Calculated properties

At the r²SCAN level, zinc replacing magnesium in GaCu2Y3Mg3 (P-62m, hexagonal) (substitution level 1/9) shows a density of states N(E) averaged over approximately EF ± 0.4 eV of 0.613 states/eV per atom.